DFT results

elementary step HCO* + * → CH* + O* on Mo(110)
functional: r²SCAN+rVV10//rev-vdW-DF2
remark: not checked against measurements
reaction energy with each species adsorbed separately: -2.01 eV

a-SiO$_{2}$ (4.1 OH/nm²), C atom (in a molecule with no bond to the surface; bonded to 3 H and C; one of 2 alike) of intact adsorbed SiMe3(NEt2), adsorbed at an areal density of 0.69/nm²
functional: PBEsol ΔSCF on r²SCAN+rVV10 geometries
remark: its lab check passed, but had no case like this; one small patch, and a learned potential made the glass; the surface is metastable, as it has a lower form; at best metastable, as a reacted form is lower
C 1s BE (vs. E$_{vac}$ of the adsorbate-free surface, one-point calibration to experiment): 290.69 eV

4H-SiC(0001) with H on all other sites, reaction NH2* → NH* + H* (decomposition of an adsorbed fragment; the group's H moves to a surface Si atom that is two bonds from its site) at two neighbouring top atoms (Si-NH2 and bare Si), surface cell area 0.98 nm²
functional: HSE06-D3(BJ)//r²SCAN+rVV10
remark: r2SCAN+rVV10 missed its lab check on barriers
reaction barrier: 1.82 eV
barrier for the reverse reaction: 0.74 eV

Al(Me-amd)(C$_{2}$H$_{5}$)$_{2}$ on CoAl(110) terminated by both Al and Co, Me-amd: N,N'-dimethylacetamidinate
functional: rev-vdW-DF2
remark: this method missed its lab check
adsorption energy ΔE$_{ads}$ (exothermic negative): -1.93 eV
ΔE$_{form}$ (ref. Al(s), CH$_{4}$(g), NH$_{3}$(g), H$_{2}$(g)): 4.21 eV

a-InGaZnO$_{4}$, Zn atom (bonded to 4 O; 3.76 Å from the defect) at an O vacancy holding two H (charge 0; as two H on metals; the missing O was bonded to 1 In, 1 Ga and 1 Zn; nearest metals Ga at 1.8 Å, Zn at 2.2 Å, In at 2.3 Å, Zn at 2.8 Å and Ga at 3.6 Å)
functional: HSE06 on r²SCAN geometries
remark: such values missed their lab check; a learned potential made the glass; includes a lasting rearrangement of the glass
QCC C_Q for Zn-67: -15.8 MHz

shorted FeCAP made of (111)-oriented Pca21 Hf$_{0.5}$Zr$_{0.5}$O$_{2}$ and Ru(0001) electrodes, 6 cation planes thick, ordered alloy, hcp Ru strained to fit the film, abrupt single-domain model, polarization counted from cubic fluorite, with 1/4 O removed for each outermost cation at its top interface, polarized toward the top interface, planes counted from the interface that the polarization points away from
functional: r²SCAN+rVV10
remark: not checked against measurements
polar cation–anion off-centring along the film normal in cation layer 1: 0.15 Å
polar cation–anion off-centring along the film normal in cation layer 2: 0.18 Å
polar cation–anion off-centring along the film normal in cation layer 3: 0.17 Å
polar cation–anion off-centring along the film normal in cation layer 4: 0.17 Å
polar cation–anion off-centring along the film normal in cation layer 5: 0.17 Å
polar cation–anion off-centring along the film normal in cation layer 6: 0.22 Å

amorphous Si$_{3}$N$_{4}$ surface with 4.3 NH$_{2}$ nm⁻² and 4.3 NH nm⁻², bis(ethylcyclopentadienyl)ruthenium adsorbed on a full inhibitor layer of dichlorodimethylsilane (bound by SiMe2Cl2 + H* → SiC2H6Cl* + HCl; 2.6 per nm²), 1.16 nm² surface unit cell
functional: r²SCAN+rVV10
remark: one patch of a glass that a learned potential made; the slab has a lower form
minimum interatomic distance between C of the adsorbed molecule and H of the inhibitor layer: 2.57 Å
height of the precursor's Ru relative to the undisturbed layer's topmost non-H atom: 2.4 Å
total Bader charge of the adsorbed molecule: 0.00 e

N on O's site in amorphous In2O3, at an O site originally bonded to In at 2.12 Å, In at 2.15 Å, In at 2.17 Å, In at 2.47 Å
functional: r²SCAN
remark: a learned potential made the glass; not checked against measurements, and a related check on crystals missed; a single hole may be bound too weakly; one site in one model; includes a lasting rearrangement of the glass
transition level ε(+/0) measured down from the CBM: -0.18 eV
transition level ε(+/0) measured from the VBM: 1.27 eV

single gas-phase pair of neutral Ga and Pt atoms, lowest electronic state found, relative to the separated-atom limit
functional: scalar-relativistic r²SCAN
remark: not checked against measurements
interaction energy at a separation of 0.8 Å: 487.0 eV
interaction energy at a separation of 0.9 Å: 296.5 eV

Cl⁻ production by DEA to gas-phase SbO$_{2}$Cl with SbO$_{2}$ as the neutral fragment
functional: ωB97M-V//ωB97X-D3(BJ)
remark: not checked against measurements
thermochemical reaction threshold ΔE(0 K): -1.16 eV

the gas-phase silylation Rh(cod)Cp + SiH4 → Rh(SiH3)(cod) + CpH, cod: 1,5-cyclooctadiene
functional: ωB97M-V//ωB97X-D3(BJ)
ratio of the Eckart tunneling-corrected to the uncorrected rate constant for the highest TS at 100 °C: 1
ratio of the Eckart tunneling-corrected to the uncorrected rate constant for the highest TS at 200 °C: 1
ratio of the Eckart tunneling-corrected to the uncorrected rate constant for the highest TS at 300 °C: 1
ratio of the Eckart tunneling-corrected to the uncorrected rate constant for the highest TS at 400 °C: 1

phosphosilicate glass (PSG) with P:Si = 1:8 (Si$_{32}$P$_{4}$O$_{74}$ model), reaction P-O + H2 → P-H + H-O of one molecule with one P-O bond, reacted state of one typical bond of 1.57 Å, first shell of 4 O around the attacked P and 1 P + 1 Si around the departing O, whose bond angle is 153°
functional: r²SCAN+rVV10
remark: the glass is a bond-switching model
P(attacked)–O(leaving) distance: 2.65 Å
distance between the attacked P and the attacking H of the molecule: 1.39 Å
internuclear distance r between the attacking and transferred H atoms of the molecule: 2.76 Å
O(leaving)–H(transferred) distance: 0.97 Å

the reaction H2* → 2 H* on Si-terminated tetragonal MoSi2(112) precovered with 16.9 F per nm², 1.24 nm² cell
functional: r²SCAN+rVV10//rev-vdW-DF2
remark: the same calculation in rev-vdW-DF2 missed its lab check on clean surfaces' barriers; the barrier may be too high, as the path starts above the reactants' lowest state; the surface itself rearranges; the layer rearranges into a higher form than its reference, and a lower one may exist; may include a further rebuilding of the surface; the saddle is mainly another motion than the bond's breaking; it binds differently on the clean surface
coverage-induced shift of the transition-state energy from its clean-surface value, both relative to the gas phase: 0.57 eV

Sn monovacancy in free-standing puckered SnSe monolayer
functional: rev-vdW-DF2
remark: a shallow level, mostly set by the cell's size; depends on the cell's size; one charge is never the lowest in HSE06 (negative U); such values missed their lab check
transition level ε(-/2-) measured from the VBM: 0.53 eV
transition level ε(-/2-) measured down from the CBM: 0.49 eV
ε(-1/-2) vs. vacuum: -4.01 eV

CrOBr$_{2}$ + O channel of gas-phase CrO$_{2}$Br$_{2}$ dissociation
functional: CCSD(T)//ωB97X-D3(BJ)
remark: not checked against measurements; some of this molecule's thresholds have a large triples correction; spin-contaminated
ΔE$_{diss}$(0 K): 4.54 eV

amorphous SiO2 between TiN(001) electrodes with 1.7 more O per nm², Si atom (bonded to 3 O at 1.62 to 1.69 Å and 1 N at 1.74 Å; 2.3 Å into the amorphous SiO2 from the electrode's outer plane) in a stack
functional: r²SCAN ΔSCF
remark: atoms' shifts narrowly missed their lab check; one small model of the interface; the oxide's binding energies are probably too high
XPS binding energy of Si 2p with respect to the Fermi level, calibrated to a single experimental line: 102.96 eV